First-principles data

Task: estimate the WC result for tetragonal ZnAg2La3 (P4/mmm) (remark: doubtful: it includes the strain energy of another functional's geometry).
Answer: ΔEf -0.20 eV/atom

Task: estimate the DFT-HSE06 result for tetragonal Sn3La6N2 (I4/mmm) (remark: doubtful: it includes the strain energy of another functional's geometry).
Answer: ΔEf -1.13 eV/atom